DFT results

Calculations on the etch step (*Si)GeH3 + HF(g) → *SiH + GeH3F(g) (HF breaking the last Ge-Si back bond) on Si(111) terminated with one H per outermost Si atom (1.15 nm^2 surface supercell) with ωB97M-V//r2SCAN+rVV10 with a CCSD(T) cluster correction (remark: not checked against measurements) yield a reactant adsorption energy before reaction (negative means binding) of -0.12 eV, an overall reaction energy, separated reactants to separated products of 0.06 eV, a reaction energy before product desorption, relative to the separated reactants of -0.08 eV and a desorption energy of the volatile product of 0.14 eV.

Calculations on the reaction O-Hf(C5H5)(NMe2)(OH)* + H2O → O-Hf(C5H5)(OH)2* + HNMe2 (co-reactant's ligand exchange; following O-H* + HfCp(NMe2)3 → O-Hf(C5H5)(NMe2)2* + HNMe2 and then O-Hf(C5H5)(NMe2)2* + H2O → O-Hf(C5H5)(NMe2)(OH)* + HNMe2; the grafted Hf is bonded to one O of the surface) on α-cristobalite SiO2(101) with 4.9 single silanols per nm² (1.63 nm² cell) with rev-vdW-DF2//r2SCAN+rVV10 (remark: not checked against measurements) yield a reactant adsorption energy (negative if bound) of -0.70 eV, a reaction energy ΔE, separated reactants → separated products of -0.55 eV, a reaction energy ΔE, separated reactants → adsorbed products (before desorption) of -1.23 eV and a desorption energy of the gas-phase product of 0.68 eV.